r2SCAN+rVV10 run on Be2MnTe3 (Imm2), temperature: 300 finished: r2SCAN BTE 4ph share of heat-carrying phonon scattering at T = 300 K = 10.8 %, cutoff MFP giving half of the total lattice thermal conductivity at 300 K by the BTE with the r2SCAN meta-GGA = 137.1 nm
r2SCAN+rVV10 run on Bi2S3 (bismuth sulphide) (R-3m) finished: theoretical density = 6.52 g/cm^3, signed distance to the hull of all other phases (positive above) = 33 meV/atom, cohesive energy (E_coh) = 3.29 eV per atom; vs experiment: Bi2S3 (Pnma): cohesive energy = 1393.7 kJ/mol (298.15 K, enthalpy of atomisation at 298 K); Bi2S3 (bismuthinite, Pnma): density = 6.81 g/cm³ (mineral, from specific gravity)
r2SCAN+rVV10 run on LiGa3As2Se2 (P-4m2) finished: net magnetization = 0.0 μ_B/atom
r2SCAN+rVV10 run on NbO2I (Cm) finished: calculated bandgap = 1.5 eV
HSE06 run on InTaO3F2 (Pmma) (remark: without LO-TO splitting) finished: highest optical phonon frequency at Γ = 952 cm^-1
the Boltzmann equation for a metal (r2SCAN, scaled by Ziman's formula, with PBEsol's spin-orbit correction) run on Li2Y2MgHfZr2N7 (R3m), spin-orbit: if heavy finished: phonon contribution to the resistivity at 77 K from Ziman's formula with the r2SCAN functional and any spin-orbit coupling (SOC) correction = 3.21 uOhm cm
r2SCAN run on Na3AgMo4O12 (Im-3) finished: theoretical density = 5.47 g/cm^3, signed distance to the hull of all other phases (positive above) = 52 meV/atom, cohesive energy (E_coh) = 5.15 eV per atom, density of states at the Fermi energy = 0.23 per eV per atom
r2SCAN run on (130)-oriented TaMo8Fe surface (P4/m) finished: surface energy σ = 3.3 J/m²